PBEsol ΔSCF on r2SCAN+rVV10 geometries run on hydroxylated wurtzite ZnO(0001) (5.6 bridging OH/nm²), surface O atom (bonded to H and 2 Zn; accepting an H bond from O; 0.2 Å above the adsorbate-free surface's top heavy atom) beside reacted acetic acid (split into C2H3O2 (on Zn) and H (on O)), θ = 0.92 nm⁻² (remark: the slab has an unscreened polarization field; the slab's own field lowers the top's lines by roughly 0.2 eV against the substrate's; other products may be lower) finished: O 1s core-level binding energy (CLBE, from the surface's pre-adsorption vacuum level, aligned to one measured peak) = 534.79 eV, O 1s BE shift from the substrate signal = 1.26 eV
HSE06 ΔSCF on r2SCAN+rVV10 geometries run on dried amorphous SiO2, with strained, exposed Si and 1.4 free OH per nm², surface O atom (bonded to Si, and to Al of the adsorbate; 1.7 Å below the adsorbate-free surface's top heavy atom) beside reacted AlCl3 (split into AlCl2 (on O) and Cl (on Si)), coverage 0.69 per nm² (remark: its lab check passed, but had no case like this; one small patch, and a learned potential made the glass; the surface is metastable, as it has a lower form; other products may be lower) finished: O 1s core-level binding energy (CLBE, from the surface's pre-adsorption vacuum level, aligned to one measured peak) = 537.03 eV, O 1s BE shift from the substrate signal = -1.13 eV
r2SCAN ΔSCF on r2SCAN+rVV10 geometries run on (2×2)-O_fcc/Ir(111) at θ_O = 0.25, surface O atom (bonded to Ir, and to W of the adsorbate; 0.8 Å above the adsorbate-free surface's top heavy atom) beside intact adsorbed WF6, θ = 0.98 nm⁻² (remark: its lab check passed, but had no case like this; partly dissociated, with a bond stretched by over 18%; a bond of the surface opens) finished: O 1s core-electron binding energy (CEBE) from EF on a scale anchored to one measured line = 530.19 eV
PBEsol ΔSCF on r2SCAN+rVV10 geometries run on α-Al2O3 (0001) (hydroxylated, bridging OH: 15.3 nm⁻²), surface O atom (bonded to 2 Al, and to Al of the adsorbate; level with the adsorbate-free surface's top heavy atom; one of 3 alike) beside the adsorbed product of the step O-H* + (O)2AlCl* → (O)3Al* + HCl (earlier: AlCl3 monomer binds at O-H and loses Cl as HCl, then the grafted group loses Cl as HCl to another O-H), θ = 0.73 nm⁻² (remark: its lab check passed, but had no case like this; the product may have lower forms) finished: O 1s core-level binding energy (CLBE, from the surface's pre-adsorption vacuum level, aligned to one measured peak) = 534.10 eV, O 1s BE shift from the substrate signal = -0.24 eV
PBEsol ΔSCF on r2SCAN+rVV10 geometries run on clean amorphous InGaZnO4 surface, surface O atom (bonded to Ga and In, and to Ga of the adsorbate; 0.1 Å below the adsorbate-free surface's top heavy atom) beside intact adsorbed GaMe3, θ = 0.86 nm⁻² (remark: its lab check passed, but had no case like this; one small patch, and a learned potential made the glass; at best metastable, as a reacted form is lower) finished: O 1s core-level binding energy (CLBE, from the surface's pre-adsorption vacuum level, aligned to one measured peak) = 536.33 eV, O 1s BE shift from the substrate signal = 0.24 eV
r2SCAN ΔSCF on r2SCAN+rVV10 geometries run on hydroxylated monoclinic ZrO2(-111) surface (4.5 bridging OH/nm²), O atom (in C2H3O2; bonded to C, and to Zr of the surface) of reacted acetic acid (split into C2H3O2 (on Zr) and H (on O)), θ = 0.75 nm⁻² (remark: its lab check passed, but had no case like this; other products may be lower) finished: O 1s core-level binding energy (CLBE, from the surface's pre-adsorption vacuum level, aligned to one measured peak) = 536.42 eV, O 1s BE shift from the substrate signal = 1.76 eV, initial-state component of the O 1s binding energy shift with respect to the substrate line = 0.66 eV, final-state relaxation term in BE(O 1s) − BE(substrate O 1s) = 1.10 eV
HSE06 ΔSCF on r2SCAN+rVV10 geometries run on hydroxylated monoclinic HfO2(-111) surface (2.3 terminal OH/nm², 2.3 bridging OH/nm²), surface O atom (bonded to Hf, and to Hf of the adsorbate; accepting an H bond from O; level with the adsorbate-free surface's top heavy atom) beside the adsorbed product of the step O-Hf(OMe)3* + H2O → O-Hf(OH)(OMe)2* + MeOH (earlier: Hf(OMe)4 monomer binds at O-H and loses OMe as MeOH), θ = 0.76 nm⁻² (remark: its lab check passed, but had no case like this; the product may have lower forms) finished: O 1s core-level binding energy (CLBE, from the surface's pre-adsorption vacuum level, aligned to one measured peak) = 535.07 eV, O 1s BE shift from the substrate signal = -0.12 eV
r2SCAN ΔSCF on r2SCAN+rVV10 geometries run on bare TiO2 anatase (101) surface finished: O 1s core-electron binding energy (CEBE) in the slab interior at ~6 Å depth, referred to vacuum and anchored to one measured line = 535.58 eV